DFT-r2SCAN run on HfB2 (space group P6/mmm), dissolved V, rich limits set by the pure elements or spontaneous vacancies, ignoring other compounds (remark: this method missed its lab check; may not be converged with the cell's size; this route is in doubt) finished: equilibrium E_a for Hf-vacancy-assisted diffusion from the ground-state site, Hf-rich = 10.36 eV, equilibrium activation energy Q for diffusion via Hf vacancies in the B-rich limit, measured from its lowest-energy site = 7.15 eV